DFT results

gaseous Te(tBu)2, name: bis(tert-butyl)tellurium
functional: r2SCAN-D4//ωB97X-D3(BJ)
remark: not checked against measurements
vertical ionization energy: 7.22 eV
adiabatic ionization energy: 7.14 eV
adiabatic electron affinity (the anion is in loosely held pieces): 0.33 eV
anion vertical detachment energy (the anion is in loosely held pieces): 1.82 eV